tetragonal LiOH (P4/nmm), +2% (001) biaxial strain by r2SCAN+D3(BJ) -> direction-averaged hole mass mh (harmonic mean) 1.862 m_0, strain energy Es 1.672 meV per atom, average of the two in-plane principal stresses (tension taken as positive) 1.760 GPa
monoclinic HfTi₃O₈ (P2) by GW (G₀W₀@PBEsol) -> calculated minimum direct band gap 4.500 eV
Zr3SiO8 (P-43m), +2.4% uniaxial strain along [110] by DFT (PBEsol) -> strain energy Es 4.290 meV per atom, axial stress under uniaxial loading (tensile positive) 5.606 GPa
hexagonal Co₄C₂AsCl (P6̄m2), at 4 GPa by DFT (PBEsol) -> calculated E_gap 0.00 eV